Ba2OsBiO6 [R-3] was studied in r²SCAN+D3(BJ) (remark: not the ground state), where its calculated electronic band gap equals 1.1 eV. orthorhombic ZnHOF [Pmn2₁] was studied in GW (G0W0@r²SCAN), where its calculated electronic band gap equals 5.8 eV. When ZnHOF (Pna21) is measured, the optical gap is 3.6 eV (298 K, direct transition assumed in Tauc analysis, UV-Vis Tauc plot). Within vdW-DF-cx, Na3As-type trisodium phosphide is found to have a calculated electronic band gap of 0.5 eV. Within HSE06, monoclinic AgKH₂ [C2/m] is found to have a calculated electronic band gap of 2.6 eV. NiTe [R-3m] was studied in HSE06+D3(BJ), where its calculated electronic band gap equals 0.0 eV. Within AM05, CrZnSn2O6 [R3] is found to have a calculated electronic band gap of 0.0 eV. orthorhombic germanium(II) selenide (-0.5% biaxial strain in the (001) plane) was studied in rVV10, where its calculated electronic band gap equals 0.8 eV. As measured, unstrained GeSe (orthorhombic, Pnma) has a band gap of 1.1 eV (indirect). monoclinic InPd₅ [P2/m] was studied in HSE06, where its calculated electronic band gap equals 0.0 eV.